Computed values

Formula; Symmetry; System; Functional; Surface energy per unit area [J m-2]
Li2AgGa2; R-3m; (01-18) face; r²SCAN; 0.67